When a (10-10) film of AgTiGe (about 12 Å thick (on the ordered crystal's own axes)) is calculated with GGA-PBE, the magnetic moment per atom is 0.13 Bohr magnetons per atom.
We ran GGA-PBE on the (11-20) surface plane of Si$_2$CGe (#156) (t$_{film}$ = 3.4 Å) and found that its vacuum work function is 4.40 eV.
We ran HSE on the (100) surface of BaSrTiO4 (I4mm) (9.8 Å film) and found that its calculated direct band gap is 3.486 eV.
We ran PBE+D3(BJ) on Br substituting for Se in 2H-WSSe (P63mc) (1 in 8) and found that its substitution energy E$_{sub}$ is 1.35 eV.